Q: What does r2SCAN+rVV10 give for monoclinic LaHgI3Br2 (Pm)?
A: The DOS effective mass of electrons mde is 0.62 m_e, the electron effective mass in the lightest direction is 0.37 m_e, the maximum directional electron effective mass is 1.27 m_e, the energy separation to the next conduction band at the CBM is 0.48 eV, the hole density-of-states effective mass is 3.85 m_e and the lowest hole effective mass in any crystal direction is 0.57 m_e.

Q: What does r2SCAN+D4 give for rhombohedral GaGe3Te (R-3m)?
A: The DOS effective mass of electrons mde is 0.27 m_e, the minimum interband spacing to the next-higher band over near-edge electron states is 0.55 eV, the electron effective mass in the lightest direction is 0.08 m_e, the maximum directional electron effective mass is 32.83 m_e, the energy separation to the next conduction band at the CBM is 0.55 eV and the hole density-of-states effective mass is 0.48 m_e.

Q: What does DFT-r2SCAN give for rhombohedral Cd3ZnGe4O12 (R-3)?
A: The DOS effective mass of electrons mde is 0.24 m_e, the electron effective mass in the lightest direction is 0.24 m_e, the maximum directional electron effective mass is 0.25 m_e, the energy separation to the next conduction band at the CBM is 1.13 eV, the hole density-of-states effective mass is 11.51 m_e and the lowest hole effective mass in any crystal direction is 7.03 m_e.

Q: What does DFT-r2SCAN give for Cs2TlSbI6 (Fm-3m)?
A: The DOS effective mass of electrons mde is 0.944 m_e, the electron effective mass in the lightest direction is 0.245 m_e, the maximum directional electron effective mass is 0.245 m_e, the energy separation to the next conduction band at the CBM is 0.00 eV, the hole density-of-states effective mass is 0.13 m_e and the lowest hole effective mass in any crystal direction is 0.14 m_e.

Experiment gives BaO (phase not stated) an electron mass of 0.86 m_e (500 to 700 K, polaron, Hall mobility).
Task: estimate the DFT-r2SCAN result for hexagonal BaO (P6_3/mmc).
Answer: DOS effective mass of electrons mde 0.43 m_e, electron effective mass in the lightest direction 0.38 m_e, maximum directional electron effective mass 0.58 m_e, energy separation to the next conduction band at the CBM 2.63 eV, hole density-of-states effective mass 3.87 m_e and lowest hole effective mass in any crystal direction 1.14 m_e

Q: What does r2SCAN+D4 give for AgHgGaSe3 (C2221)?
A: The DOS effective mass of electrons mde is 0.14 m_e, the minimum interband spacing to the next-higher band over near-edge electron states is 0.99 eV, the electron effective mass in the lightest direction is 0.13 m_e, the maximum directional electron effective mass is 0.16 m_e, the energy separation to the next conduction band at the CBM is 1.08 eV and the hole density-of-states effective mass is 2.67 m_e.

Task: estimate the DFT-r2SCAN result for high-pressure orthorhombic FeP4.
Answer: DOS effective mass of electrons mde 1.262 m_e, electron effective mass in the lightest direction 0.45 m_e, maximum directional electron effective mass 1.30 m_e, energy separation to the next conduction band at the CBM 0.12 eV, hole density-of-states effective mass 1.821 m_e and lowest hole effective mass in any crystal direction 0.732 m_e

Task: estimate the DFT-r2SCAN result for monoclinic LiBa2Fe2N3 (C2/c).
Answer: DOS effective mass of electrons mde 6.43 m_e, electron effective mass in the lightest direction 1.31 m_e, maximum directional electron effective mass 4.72 m_e, energy separation to the next conduction band at the CBM 0.15 eV, hole density-of-states effective mass 2.05 m_e and lowest hole effective mass in any crystal direction 0.38 m_e

Task: estimate the DFT-r2SCAN result for monoclinic Li2SnO2 (P2_1/m).
Answer: DOS effective mass of electrons mde 1.08 m_e, electron effective mass in the lightest direction 0.28 m_e, maximum directional electron effective mass 1.33 m_e, energy separation to the next conduction band at the CBM 0.08 eV, hole density-of-states effective mass 3.36 m_e and lowest hole effective mass in any crystal direction 0.91 m_e

Q: What does DFT-r2SCAN give for MgGeN2 (I-42d)?
A: The DOS effective mass of electrons mde is 0.25 m_e, the electron effective mass in the lightest direction is 0.24 m_e, the maximum directional electron effective mass is 0.27 m_e, the energy separation to the next conduction band at the CBM is 0.74 eV, the hole density-of-states effective mass is 1.31 m_e and the lowest hole effective mass in any crystal direction is 0.86 m_e.

Q: What does r2SCAN+rVV10 give for spinel Lu2MgSe4?
A: The DOS effective mass of electrons mde is 0.38 m_e, the electron effective mass in the lightest direction is 0.40 m_e, the maximum directional electron effective mass is 0.40 m_e, the energy separation to the next conduction band at the CBM is 0.54 eV, the hole density-of-states effective mass is 2.05 m_e and the lowest hole effective mass in any crystal direction is 0.89 m_e.

Q: What does DFT-r2SCAN give for tetragonal LaCd2SbO6 (P4_2/n)?
A: The DOS effective mass of electrons mde is 0.28 m_e, the electron effective mass in the lightest direction is 0.28 m_e, the maximum directional electron effective mass is 0.31 m_e, the energy separation to the next conduction band at the CBM is 2.68 eV, the hole density-of-states effective mass is 2.60 m_e and the lowest hole effective mass in any crystal direction is 2.56 m_e.

Task: estimate the r2SCAN+rVV10 result for orthorhombic SrCuScTe3 (Cmcm).
Answer: DOS effective mass of electrons mde 0.76 m_e, electron effective mass in the lightest direction 0.34 m_e, maximum directional electron effective mass 1.30 m_e, energy separation to the next conduction band at the CBM 0.36 eV, hole density-of-states effective mass 0.47 m_e and lowest hole effective mass in any crystal direction 0.19 m_e

Q: What does r2SCAN+rVV10 give for LiHg2AsI2 (I-42d)?
A: The DOS effective mass of electrons mde is 0.16 m_e, the electron effective mass in the lightest direction is 0.16 m_e, the maximum directional electron effective mass is 0.17 m_e, the energy separation to the next conduction band at the CBM is 2.87 eV, the hole density-of-states effective mass is 2.61 m_e and the lowest hole effective mass in any crystal direction is 1.20 m_e.

Task: estimate the r2SCAN+rVV10 result for tetragonal Li2PbGeS4 (I-42m).
Answer: DOS effective mass of electrons mde 2.49 m_e, electron effective mass in the lightest direction 0.44 m_e, maximum directional electron effective mass 0.45 m_e, energy separation to the next conduction band at the CBM 1.30 eV, hole density-of-states effective mass 2.90 m_e and lowest hole effective mass in any crystal direction 0.54 m_e

Q: What does DFT-r2SCAN give for Sr3(AsO4)2 (R-3m)?
A: The DOS effective mass of electrons mde is 0.43 m_e, the electron effective mass in the lightest direction is 0.43 m_e, the maximum directional electron effective mass is 0.44 m_e, the energy separation to the next conduction band at the CBM is 1.16 eV, the hole density-of-states effective mass is 6.15 m_e and the lowest hole effective mass in any crystal direction is 2.05 m_e.

Q: What does DFT-r2SCAN give for monoclinic SnSiO4 (P2/c)?
A: The DOS effective mass of electrons mde is 0.31 m_e, the electron effective mass in the lightest direction is 0.31 m_e, the maximum directional electron effective mass is 0.33 m_e, the energy separation to the next conduction band at the CBM is 2.99 eV, the hole density-of-states effective mass is 11.50 m_e and the lowest hole effective mass in any crystal direction is 2.50 m_e.

Q: What does DFT-r2SCAN give for rhombohedral ZrSn(BO3)2 (R-3)?
A: The DOS effective mass of electrons mde is 3.85 m_e, the electron effective mass in the lightest direction is 1.38 m_e, the maximum directional electron effective mass is 1.50 m_e, the energy separation to the next conduction band at the CBM is 0.21 eV, the hole density-of-states effective mass is 5.37 m_e and the lowest hole effective mass in any crystal direction is 1.50 m_e.

Task: estimate the r2SCAN+D4 result for orthorhombic BiCdO2I (Cmcm).
Answer: DOS effective mass of electrons mde 0.82 m_e, minimum interband spacing to the next-higher band over near-edge electron states 1.11 eV, electron effective mass in the lightest direction 0.35 m_e, maximum directional electron effective mass 2.63 m_e, energy separation to the next conduction band at the CBM 1.34 eV and hole density-of-states effective mass 5.81 m_e

Q: What does r2SCAN+D4 give for GeI2 (R-3m)?
A: The DOS effective mass of electrons mde is 0.48 m_e, the minimum interband spacing to the next-higher band over near-edge electron states is 0.41 eV, the electron effective mass in the lightest direction is 0.26 m_e, the maximum directional electron effective mass is 2.11 m_e, the energy separation to the next conduction band at the CBM is 0.51 eV and the hole density-of-states effective mass is 4.06 m_e.

Q: What does DFT-r2SCAN give for monoclinic Na5NbO5 (C2/c)?
A: The DOS effective mass of electrons mde is 0.57 m_e, the electron effective mass in the lightest direction is 0.52 m_e, the maximum directional electron effective mass is 0.62 m_e, the energy separation to the next conduction band at the CBM is 0.89 eV, the hole density-of-states effective mass is 10.81 m_e and the lowest hole effective mass in any crystal direction is 4.69 m_e.

Task: estimate the r2SCAN+rVV10 result for trigonal AgHgScI6 (P312).
Answer: DOS effective mass of electrons mde 0.24 m_e, electron effective mass in the lightest direction 0.23 m_e, maximum directional electron effective mass 0.29 m_e, energy separation to the next conduction band at the CBM 1.39 eV, hole density-of-states effective mass 0.97 m_e and lowest hole effective mass in any crystal direction 0.58 m_e

Task: estimate the DFT-r2SCAN result for HgZnI4 (Pban).
Answer: DOS effective mass of electrons mde 0.26 m_e, electron effective mass in the lightest direction 0.23 m_e, maximum directional electron effective mass 0.35 m_e, energy separation to the next conduction band at the CBM 0.66 eV, hole density-of-states effective mass 2.36 m_e and lowest hole effective mass in any crystal direction 1.00 m_e

Q: What does r2SCAN+U give for monoclinic Cu2NiSiO5 (C2/m)?
A: The DOS effective mass of electrons mde is 1.63 m_e, the minimum interband spacing to the next-higher band over near-edge electron states is 0.40 eV, the electron effective mass in the lightest direction is 2.14 m_e, the maximum directional electron effective mass is 2.52 m_e, the energy separation to the next conduction band at the CBM is 0.61 eV and the hole density-of-states effective mass is 1.70 m_e.

Q: What does DFT-r2SCAN give for monoclinic FePS (P2_1/c)?
A: The DOS effective mass of electrons mde is 2.251 m_e, the electron effective mass in the lightest direction is 1.15 m_e, the maximum directional electron effective mass is 3.71 m_e, the energy separation to the next conduction band at the CBM is 0.54 eV, the hole density-of-states effective mass is 4.75 m_e and the lowest hole effective mass in any crystal direction is 1.219 m_e.

Q: What does DFT-r2SCAN give for cubic Ba3WO6 (Fm-3m)?
A: The DOS effective mass of electrons mde is 1.71 m_e, the electron effective mass in the lightest direction is 0.71 m_e, the maximum directional electron effective mass is 0.71 m_e, the energy separation to the next conduction band at the CBM is 1.41 eV, the hole density-of-states effective mass is 12.90 m_e and the lowest hole effective mass in any crystal direction is 3.53 m_e.

Q: What does DFT-r2SCAN give for Y3InO6 (Ia-3)?
A: The DOS effective mass of electrons mde is 0.38 m_e, the electron effective mass in the lightest direction is 0.39 m_e, the maximum directional electron effective mass is 0.39 m_e, the energy separation to the next conduction band at the CBM is 2.32 eV, the hole density-of-states effective mass is 19.16 m_e and the lowest hole effective mass in any crystal direction is 9.00 m_e.

Task: estimate the DFT-r2SCAN result for orthorhombic CaSc2O4 (Pnma).
Answer: DOS effective mass of electrons mde 1.14 m_e, electron effective mass in the lightest direction 0.65 m_e, maximum directional electron effective mass 1.97 m_e, energy separation to the next conduction band at the CBM 0.51 eV, hole density-of-states effective mass 2.79 m_e and lowest hole effective mass in any crystal direction 1.44 m_e

Task: estimate the DFT-r2SCAN result for orthorhombic NaHf2N3 (Cmcm).
Answer: DOS effective mass of electrons mde 0.478 m_e, electron effective mass in the lightest direction 0.21 m_e, maximum directional electron effective mass 2.584 m_e, energy separation to the next conduction band at the CBM 1.87 eV, hole density-of-states effective mass 1.09 m_e and lowest hole effective mass in any crystal direction 0.211 m_e

Q: What does r2SCAN+rVV10 give for rhombohedral Li3GeSb3Te7 (R3)?
A: The DOS effective mass of electrons mde is 1.53 m_e, the electron effective mass in the lightest direction is 0.13 m_e, the maximum directional electron effective mass is 0.24 m_e, the energy separation to the next conduction band at the CBM is 0.38 eV, the hole density-of-states effective mass is 0.96 m_e and the lowest hole effective mass in any crystal direction is 0.25 m_e.

Task: estimate the r2SCAN+rVV10 result for rhombohedral Li3SnSb3Te7 (R3).
Answer: DOS effective mass of electrons mde 1.79 m_e, electron effective mass in the lightest direction 0.14 m_e, maximum directional electron effective mass 0.23 m_e, energy separation to the next conduction band at the CBM 0.29 eV, hole density-of-states effective mass 0.38 m_e and lowest hole effective mass in any crystal direction 0.16 m_e

Task: estimate the r2SCAN+rVV10 result for orthorhombic Cs2AgPdI5 (Pmm2).
Answer: DOS effective mass of electrons mde 0.30 m_e, electron effective mass in the lightest direction 0.29 m_e, maximum directional electron effective mass 0.35 m_e, energy separation to the next conduction band at the CBM 3.53 eV, hole density-of-states effective mass 2.72 m_e and lowest hole effective mass in any crystal direction 1.77 m_e